a pair of neutral O and Mg atoms in vacuum (lowest electronic state found, positive if the Mg end is positive) was studied in scalar-relativistic r²SCAN, where its dipole moment μ at an interatomic distance of 0.07 Å equals 4.14 D, its dipole moment μ at an interatomic distance of 0.1 Å equals 3.59 D, its dipole moment μ at an interatomic distance of 0.125 Å equals 2.06 D, its dipole moment μ at an interatomic distance of 0.15 Å equals -0.68 D, its dipole moment μ at an interatomic distance of 0.2 Å equals -1.13 D and its dipole moment μ at an interatomic distance of 0.25 Å equals -0.82 D. gaseous RhH(acac)Cl (acac: acetylacetonate) was studied in ωB97X-D3(BJ), where its total dipole moment equals 6.90 D. gaseous SnMeCl3 (name: trichloro(methyl)tin) was studied in ωB97M-V without VV10//ωB97X-D3(BJ), where its permanent dipole moment equals 3.22 D. Within PBE0-D3(BJ), gaseous ZnMe(NEtMe) is found to have a permanent dipole moment of 0.24 D, a highest occupied molecular orbital (HOMO) energy of -5.55 eV, a calculated ε_LUMO − ε_HOMO of 5.24 eV, a ZPE of 380.4 kJ/mol, a S°(298 K) of 405 J/(mol K) and a strongest IR band position (harmonic) of 2950 cm-1. gaseous HfCl4(NCMe) (name: (acetonitrile)tetrachlorohafnium) was studied in ωB97M-V without VV10//ωB97X-D3(BJ), where its permanent dipole moment equals 9.13 D. Within scalar-relativistic r²SCAN, a pair of neutral He and Co atoms in vacuum (lowest electronic state found, positive if the Co end is positive) is found to have a dipole moment μ at an interatomic distance of 0.6 Å of 2.12 D, a dipole moment μ at an interatomic distance of 0.7 Å of 1.99 D, a dipole moment μ at an interatomic distance of 0.8 Å of 1.72 D, a dipole moment μ at an interatomic distance of 0.9 Å of 1.36 D, a dipole moment μ at an interatomic distance of 1 Å of 0.87 D and a dipole moment μ at an interatomic distance of 1.1 Å of 0.16 D. Within ωB97M-V without VV10//ωB97X-D3(BJ), gaseous GaClBr2 (name: dibromochlorogallium) is found to have a permanent dipole moment of 0.36 D. Within ωB97M-V without VV10//ωB97X-D3(BJ), gaseous Hf(OMe)4(NHMe2) (name: (dimethylamine)tetramethoxohafnium) is found to have a permanent dipole moment of 1.48 D. Within PBE0-D3(BJ), gaseous Zn(OH)2 is found to have a permanent dipole moment of 1.75 D, a highest occupied molecular orbital (HOMO) energy of -8.49 eV, a calculated ε_LUMO − ε_HOMO of 7.27 eV, a ZPE of 67.9 kJ/mol, a S°(298 K) of 291 J/(mol K) and a strongest IR band position (harmonic) of 770 cm-1. gaseous Ni(C6H14PSe2)2 (C6H14PSe2 has SMILES CC(C)P(=[Se])([Se-])C(C)C) (from the crystal with space group P21/c, 2 formula units per primitive cell) was studied in rev-vdW-DF2, where its permanent dipole moment equals 0.00 D, its lowest ω_harm equals 4 cm-1 and its ⟨Ni–Se⟩ equals 2.358 Å. Within PBE0-D3(BJ), gaseous Cu(allyl)2 is found to have a permanent dipole moment of 0.44 D, a highest occupied molecular orbital (HOMO) energy of -4.68 eV, a calculated ε_LUMO − ε_HOMO of 2.59 eV, a ZPE of 361.5 kJ/mol, a S°(298 K) of 406 J/(mol K) and a strongest IR band position (harmonic) of 1537 cm-1. Within PBE0-D3(BJ), gaseous WOCl4(NH2Me) is found to have a permanent dipole moment of 4.72 D, a highest occupied molecular orbital (HOMO) energy of -8.59 eV, a calculated ε_LUMO − ε_HOMO of 4.16 eV, a ZPE of 201.9 kJ/mol, a S°(298 K) of 467 J/(mol K) and a strongest IR band position (harmonic) of 364 cm-1.